Crystal; System; Functional; Remark; Result
BF2 adsorbed on Mo(321) precovered with 23.4 B per nm²; 1.11 nm² cell; rev-vdW-DF2; "this method missed its lab check on clean surfaces; the layer has a lower arrangement that the search missed"; "ΔE_f (vs. HF(g), BH3(g), H2(g)) -3.73 eV; change in adsorbate binding energy from the clean surface (positive = weakened, negative = strengthened) -0.18 eV"
interstitial chlorine in amorphous InGaZnO4; at a site where it rests at charge -1 as a chloride ion, with Cl bonded to In at 2.50 Å, Ga at 2.58 Å, Ga at 2.68 Å, Fermi level at the conduction band minimum, against ½Cl2; HISS; "a learned potential made the glass; not checked against measurements; one site in one model; includes a lasting rearrangement of the glass"; defect formation energy, q = -1 -1.23 eV
a-In-Ga-Zn-O (In:Ga:Zn = 1:4:1) containing an F_i defect; at a site where it rests at charge -1 as a fluoride ion, with F bonded to Ga at 1.98 Å, In at 2.20 Å, Ga at 2.32 Å, Fermi level at the conduction band minimum, against ½F2; DFT-HSE06; "a learned potential made the glass; not checked against measurements; one site in one model; includes a lasting rearrangement of the glass"; defect formation energy, q = -1 -3.63 eV
F on O's site in amorphous In-Ga oxide (In:Ga = 1:5); at an O site originally bonded to Ga at 1.87 Å, Ga at 1.89 Å, In at 2.13 Å, Fermi level at the conduction band minimum, against ½F2 and ½O2; DD-PBE0; "a learned potential made the glass; not checked against measurements; one site in one model"; "defect formation energy, q = +1 0.23 eV; defect formation energy, q = -1 0.19 eV"
F-doped amorphous In-Zn-O (one F_O, In:Zn = 1:3); at an O site originally bonded to Zn at 1.97 Å, Zn at 1.99 Å, Zn at 2.06 Å, In at 2.22 Å, Fermi level at the conduction band minimum, against ½F2 and ½O2; DFT-r2SCAN; "a learned potential made the glass; not checked against measurements; one site in one model; in a larger cell the conduction band may take its electrons"; defect formation energy, q = -1 2.80 eV
atomic Si adsorbed on Co/Si-terminated CoSi(100) precovered with 14.1 Si per nm²; 1.56 nm² cell; rev-vdW-DF2; "this method missed its lab check on clean surfaces; an adsorbed state may be short-lived"; formation energy with SiH4(g) and H2(g) as reference states 0.00 eV
SiN(CH3)2 adsorbed on Mo/Si-terminated tetragonal MoSi2(110); -; optB88-vdW//rev-vdW-DF2; the same calculation in rev-vdW-DF2 missed its lab check; reaction energy of formation from gaseous CH4, NH3, SiH4 and H2 0.55 eV
NH2 adsorbed on Rh(111) precovered with 4.0 C per nm²; 1.01 nm² cell; RPBE//rev-vdW-DF2; the same calculation in rev-vdW-DF2 missed its lab check on clean surfaces; "formation energy with NH3(g) and H2(g) as reference states 0.25 eV; change in adsorbate binding energy from the clean surface (positive = weakened, negative = strengthened) 0.17 eV"